B2 AgMg (Pm-3m) by PET-OMat-S (machine-learned potential) → longitudinal speed of sound in a polycrystal 4.105 km/s, transverse speed of sound in a polycrystal 2.182 km/s, elastic Debye temperature 274.3 K
Mg5STe4 (R3m) by SevenNet-l3i5 (machine-learned potential) → shear modulus (Hill average) 13.23 GPa, Young's modulus (Hill average) 35.05 GPa, elastic constant C11 56.59 GPa, elastic constant C12 26.26 GPa, elastic constant C13 19.99 GPa, elastic constant C33 54.18 GPa
S3SeSn4, 2D form by GGA-PBEsol (remark: doubtful) → electron affinity 3.45 eV
RuSi (P6_3/mmc), B4-type starting model by r²SCAN → volume 16.8 Å³/atom